Within r2SCAN, ZrOSe in P4/nmm is found to have a heat of formation of -2.60 eV per atom.
HfZr2TaC2N2 in Cmmm was studied in r2SCAN, where its heat of formation equals -1.41 eV per atom.
Within r2SCAN, BaLaPd4Si4 in P4/mmm is found to have a heat of formation of -0.80 eV per atom.
Within r²SCAN+rVV10, Pd3PtAs8 in P21 is found to have a heat of formation of -0.40 eV per atom.
Ca4Fe14O25 in R32 was studied in r²SCANh, where its heat of formation equals -2.10 eV per atom.
Al2O13TaV3 in C2/m was studied in r2SCAN, where its heat of formation equals -2.79 eV per atom.
Within r2SCAN, V2W2O11 in Amm2 is found to have a heat of formation of -2.28 eV per atom.
Within r2SCAN, Co2Cu2SeTe5 in Pmmn is found to have a heat of formation of -0.09 eV per atom.
Bi2MnO14Se2Te in P-31c was studied in r²SCAN+rVV10, where its heat of formation equals -1.15 eV per atom.
Within r2SCAN, LiO6TaW in P42nm is found to have a heat of formation of -2.64 eV per atom.
Within r²SCAN+rVV10, Cs5YBi4Te10 in C2/m is found to have a heat of formation of -0.93 eV per atom.
In4Se3Te in R3m was studied in r²SCAN+rVV10, where its heat of formation equals -0.59 eV per atom.
Within PBEsol, WAs2 (tungsten diarsenide) in C2/m is found to have a heat of formation of -0.12 eV per atom.
Tl2La2Ti3O10 in I4/mmm was studied in r²SCAN+U+rVV10, where its heat of formation equals -3.10 eV per atom.
AgMgCdAlTe4 in I-4 was studied in HSE06+D3, where its heat of formation equals -0.54 eV per atom.
Within r²SCAN+rVV10, SnSb2Te in R3m is found to have a heat of formation of -0.13 eV per atom.
CsTiCl3 (cesium trichlorotitanate(III)) in C2/m was studied in r²SCAN+U, where its heat of formation equals -2.10 eV per atom. Measurements on CsTiCl3 (P63/mmc) find a formation enthalpy of -245.7 kcal/mol.
Within r2SCAN, NdO12Sm2Ta3 in P2/c is found to have a heat of formation of -3.53 eV per atom.
Al4B9Sc6 in P-3m1 was studied in r2SCAN, where its heat of formation equals -0.67 eV per atom.
Cu3SbTe4 in I-42m was studied in r2SCAN, where its heat of formation equals -0.10 eV per atom.
GeMg18S13Se6 in R-3 was studied in r²SCAN+rVV10, where its heat of formation equals -1.54 eV per atom.
PbF3 in P42/m was studied in HSE06+D3, where its heat of formation equals -2.14 eV per atom.
Within r²SCAN+rVV10, Ga6K2Sb4Sn7 in F-43m is found to have a heat of formation of -0.16 eV per atom.
Te9Zr4 in R-3m was studied in r²SCAN+rVV10, where its heat of formation equals -0.90 eV per atom.